DFT results

Task: estimate the PBEsol result for NaSe4TeTl (space group Cm, no. 8).
Answer: calculated E_gap 0.19 eV